First-principles data

When Pb3CdS2Se2 [R3m] is calculated with GW (G₀W₀@r²SCAN), the computed band gap E$_g$ is 1.0 eV.
When ordered Al$_{0.75}$Ga$_{0.25}$PS$_3$Se [P1, no. 1] ((001)-plane biaxial strain: +0.5%) is calculated with r2SCAN meta-GGA, the average electron effective mass is 0.86 m_e.
We ran PET-MAD-S 1.6 (machine-learned potential) on V$_4$WC$_4$O [R-3m, no. 166] and found that its lowest ω$_{opt}$(Γ) (< 0 if imaginary) is 74.12 cm-1.
We ran r2SCAN meta-GGA on Sc2GaSb [Cmcm] (-3.6% uniaxial strain along [001], other dimensions held) (remark: doubtful: the k-mesh, or the interpolation on it, may be too coarse) and found that its distance from scandium to the closest atom in its first coordination shell is 2.842 Å.